Simulation summary

According to HSE06@PBE, a sheet of SnSb2Te4 (+0.75% biaxial strain in its plane) has a valence band maximum below the vacuum level of 5.1 eV.
According to r²SCAN, a sheet of WMo3O12 (-1% biaxial strain in its plane) (remark: doubtful) has a valence band maximum below the vacuum level of 8.9 eV.
According to HSE, a sheet of CrOCl (+0.8% biaxial strain in its plane) has a valence band maximum below the vacuum level of 7.7 eV.
According to RPBE, a 2D sheet of ZrSSe (fixed SnSSe cell) (remark: doubtful) has a valence band maximum below the vacuum level of 6.0 eV.
According to PBEsol+D3(BJ), a 2D sheet of BN has a valence band maximum below the vacuum level of 5.9 eV.
At the HSE06@PBE level, a 2D sheet of WMoS4 shows a valence band maximum below the vacuum level of 6.0 eV.
At the HSE03 level, a 2D sheet of MoO3 (uniaxially strained in-plane by +0.5%, normal to a shortest lattice vector) shows a valence band maximum below the vacuum level of 9.5 eV.
At the GGA-PBEsol level, a 2D sheet of MnMgSSe (remark: not the ground state; doubtful) shows a valence band maximum below the vacuum level of 5.5 eV.
According to HSE06@PBE, a 2D sheet of Al2SeS (remark: doubtful) has a valence band maximum below the vacuum level of 6.6 eV.
At the r²SCAN level, a sheet of Sn2PtS4Se2 (-1.6% biaxial strain in its plane) shows a valence band maximum below the vacuum level of 6.4 eV.
According to GGA-PBE, a 2D sheet of GeTe has a valence band maximum below the vacuum level of 4.3 eV.
According to PW91, a 2D sheet of PbSO4 (fixed SnSO4 cell) has a valence band maximum below the vacuum level of 7.5 eV.
According to GGA-PBEsol, a 2D sheet of As2S3 has a valence band maximum below the vacuum level of 5.7 eV.
According to RPBE, a 2D sheet of Ge2SbAlS5 (biaxial strain ε∥ = +1.6%) (remark: doubtful) has a valence band maximum below the vacuum level of 4.9 eV.
At the GGA-PBEsol level, a sheet of PbTiCl3I3 (+0.8% biaxial strain in its plane) shows a valence band maximum below the vacuum level of 6.4 eV.
At the GGA-PBE level, a 2D sheet of HfZrSnS6 (biaxial strain ε∥ = -1.2%) shows a valence band maximum below the vacuum level of 6.5 eV.